DFT results

Q: What does r2SCAN+rVV10 give for the reaction NH3(g) + H* → NH2* + H2(g) (exchange with a surface group; the molecule's H atom bonds to the surface group's H atom, and the rest of the molecule stays on the surface) at a surface In atom on otherwise clean InN(10-10) (1.61 nm² cell)?
A: The Bader charge on the reacting In atom in the transition state is 1.57 e and the Bader charge on the reacting N atom in the transition state is -1.25 e.